Calculated properties

transition state for diffusion of H into the Si-terminated MnP-type RhSi(011) surface, axes b < a < c, the most weakly bound atom of an adsorbed layer of 10.1 H atoms/nm² (8 per cell), with the others left on the surface, between its most stable site on the surface and that up to 2.15 Å deep by rev-vdW-DF2 → H vib. freq. (fixed host, lower of 2 modes ⊥ to path) 1392 cm-1, higher of the two H vibrational frequencies perpendicular to the path (host atoms fixed) 1716 cm-1
transition state for diffusion of H into the Al-terminated γ-TiAl(110) surface, indices of the four-atom cell, 1.5 H atoms/nm², between its most stable site up to 2.15 Å deep and that 2.15 to 5 Å deep by rev-vdW-DF2 → H vib. freq. (fixed host, lower of 2 modes ⊥ to path) 1490 cm-1, higher of the two H vibrational frequencies perpendicular to the path (host atoms fixed) 1833 cm-1